Calculated properties

Compound & Space group & Theory & Formation energy [eV/atom] \\
\hline
BiSb$_3$Sc$_4$Te$_4$ & I4mm, No. 107 & OFR2 & -0.86 \\